Computed values

Crystal; Symmetry; Case; Functional; Result
Cu3PS4; Pm; +1.6% biaxial strain in the (001) plane, other dimensions held; rVV10; density of states within about 0.2 eV of the Fermi level 0.429 states/eV per atom
Pd2Ge; P63/mmc; at a pressure of 6 GPa; DFT-PBE; density of states within about 0.2 eV of the Fermi level 0.516 states/eV per atom
In2TeS; P4/mmm; -; DFT-PBEsol; "density of states within about 0.2 eV of the Fermi level 0.361 states/eV per atom; mean Fermi velocity 8.993 10⁵ m/s"
Bi3P4; -; nanosheet; DFT (LDA); density of states within about 0.2 eV of the Fermi level 0.654 states/eV per atom
body-centered cubic Mo; -; at a pressure of 6 GPa; DFT-PBE; "density of states within about 0.2 eV of the Fermi level 0.617 states/eV per atom; mean Fermi velocity 8.020 10⁵ m/s"
VPtNi; Pmmm; under biaxial strain of +3% in the (001) plane, other dimensions fixed; DFT-r2SCAN; density of states within about 0.2 eV of the Fermi level 0.847 states/eV per atom
ZnAg7; Pmm2; -; DFT-PBEsol; density of states within about 0.2 eV of the Fermi level 0.264 states/eV per atom
Fe2PdNi; P3m1; at a pressure of 5 GPa; DFT-PBEsol; "density of states within about 0.2 eV of the Fermi level 0.959 states/eV per atom; mean Fermi velocity 2.956 10⁵ m/s; spin polarisation near the Fermi level -59.72 %"